With DFT-r2SCAN, we obtain for zinc-blende CdO an incompressibility of 107 GPa. In experiments on CdO (monteponite, Fm-3m), the bulk modulus is 148 GPa (298 K, isothermal, K' fixed at 4).
With DFT-r2SCAN, we obtain for Ag2IrF6 in C2/m a magnetic moment per atom of 0.1 Bohr magnetons per atom.